DFT results

According to r2SCAN, AlBN2 [R3m] (at 3 GPa) has an atomic volume of 8.1 Å³ per atom.
At the HSE12s level, Sn2PtSrSi [I4mm] shows a frequency of the lowest Γ-point optical mode (negative values denote imaginary frequencies) of 87.15 cm-1.
According to PBEsol, ZnBeS2 [P-4m2] has a formation energy of -0.94 eV per atom.
According to HSE06, Ir2Ta2La [I4/mmm] has a formation energy of -0.73 eV per atom.
At the PBEsol level, Hg2Zn2STe3 [Pm] (at 2 GPa) (remark: without LO-TO splitting) shows a top zone-centre optical mode of 258 cm-1.
According to PBEsol, TiSiC2 [R3m] (+1% uniaxial strain along [0001]) has an atomic volume of 11.6 Å³ per atom.
According to PBEsol, MnAu2GeS4 [I-4] (on the lattice of Ag2MnGeS4) has a net magnetic moment μ of 0.00 Bohr magnetons per atom.
At the HSE06 level, SnCuZr [P63mc] (+0.5% biaxial strain in the (0001) plane) shows an atomic volume of 18.8 Å³ per atom.
According to PBEsol, YSc2InN4 [R3m] has a formation energy of -1.44 eV per atom.
According to HSEsol, InCuNiNb [F-43m] has an atomic volume of 14.4 Å³ per atom.
According to HSE06, Ag2Zn4AlSi [P-6m2] has a theoretical electronic band gap of 0.00 eV.
At the HSE06 level, Al2RhNi [I-4m2] (remark: without LO-TO splitting) shows a top zone-centre optical mode of 359 cm-1.
According to PET-OMAD-S (machine-learned potential), IrAl5 [Pmmm] (+2.4% biaxial strain in the (010) plane) has an atomic volume of 15.3 Å³ per atom.
According to r²SCAN+D3(BJ), Rb2NaRhI4Br2 [C2/m] has an average ε∞ of 3.961 and a n∞ (orientational average) of 1.990.
At the HSE06 level, Ca3PbF8 [Pm-3m] shows a theoretical electronic band gap of 6.47 eV.
At the LDA level, CsBeP [P-6m2] shows an atomic volume of 22.6 Å³ per atom.
At the HSE06 level, PbSnGe2 [Pmc21] shows an atomic volume of 30.2 Å³ per atom.
At the LDA level, Al2AgNaS4 [I-4] shows a theoretical electronic band gap of 2.35 eV.
According to HSE06, ZnBi2F8 [C2/m] (remark: without LO-TO splitting) has a top zone-centre optical mode of 527 cm-1.
At the LDA level, Al5Cu [P4/mmm] (remark: doubtful) shows a mean density of states in a window of roughly ±0.2 eV centred on EF of 0.332 states/eV per atom.
According to LDA, AlBNP [P3m1] (at 15 GPa) has a theoretical lowest direct bandgap of 1.642 eV.
According to B3LYP, GaIn3N4 [I-42m] has a theoretical lowest direct bandgap of 1.294 eV.
According to HSE06, hexagonal LiIO3 has a theoretical electronic band gap of 5.06 eV. Experiment gives it a band gap of 4.0 eV (298 K).
According to HSE06, Zn4Hg2SeTe5 [P3m1] has a theoretical lowest direct bandgap of 0.666 eV.